Simulation summary

PBEsol run on (0 1 0) CrSb2 surface in Pnnm, 13.8-Å-thick slab (remark: not the ground state) finished: magnetization M = 0.94 Bohr magnetons per atom
LDA run on HfVSe4 in P2/m, ultrathin sheet, 1L finished: magnetization M = 0.16 Bohr magnetons per atom
r2SCAN run on beta-NiMn finished: magnetization M = 2.36 Bohr magnetons per atom
LDA run on CrTiHfN3 in I4mm, (110) surface, 4.3 Å film finished: magnetization M = 0.27 Bohr magnetons per atom
PBEsol run on V2Pt5NiSi8 in Pm finished: magnetization M = 0.06 Bohr magnetons per atom
LDA run on molysite (FeCl3) (remark: not the ground state) finished: magnetization M = 1.21 Bohr magnetons per atom
PBEsol run on Ni2MnGa in I4/mmm, (100) surface, 7.5 Å film finished: magnetization M = 1.06 Bohr magnetons per atom
SCAN run on Ti3CrN4 in P4/mmm finished: magnetization M = 0.05 Bohr magnetons per atom